Computed values

Formula & System & Functional & Remark & Result \\
\hline
otherwise H-covered Si(001)-2×1 & reaction SiF4(g) → SiF3* + F* (dissociative adsorption) at the two atoms of one dimer (bare Si and bare Si), 2.36 nm² cell & RPBE//r2SCAN+rVV10 & r2SCAN+rVV10 missed its lab check on barriers & E_a (from the adsorbed state) 0.35 eV; barrier height measured from the separated reactants 0.52 eV; reverse barrier height 1.99 eV; effective barrier (largest climb from any state to a later one along the reaction path) 0.52 eV \\
low-cristobalite SiO2(101) with 4.9 single silanol groups per square nanometre & reaction O-Si(nPr)Cl2* + H2O → O-Si(nPr)Cl(OH)* + HCl (co-reactant's ligand exchange; following O-H* + Si(nPr)Cl3 → O-Si(nPr)Cl2* + HCl; the grafted Si is bonded to one O of the surface), slab model with a 1.63 nm² lateral cell & RPBE//r2SCAN+rVV10 & r2SCAN+rVV10 missed its lab check on barriers & activation barrier from the adsorbed state 0.70 eV; E_TS − E(separated reactants) 0.50 eV; activation energy of the reverse reaction starting from the adsorbed products 0.95 eV; overall activation energy, largest rise from any state to a later one, with desorption included 0.70 eV \\
β-phase Si3N4 (0001) surface functionalized with NH2 at 6.0 groups/nm² and NH at 6.0 groups/nm² & etch step (*N)2(*NH)SnF + HF(g) → (*N)2SnF2···*NH2 (HF adding across the Sn-N back bond (to *NH); Sn in place of the reacting Si atom), simulation box with 1.50 nm² in-plane area & HSE06-D3(BJ)//r2SCAN+rVV10 with a ωB97M-V cluster correction & r2SCAN+rVV10 missed its lab check on barriers; the saddle may be that of another motion & energy barrier from the adsorbed reactants to the transition state 0.79 eV; energy of the transition state with respect to the infinitely separated reactants 0.05 eV; activation energy of the reverse reaction 1.18 eV \\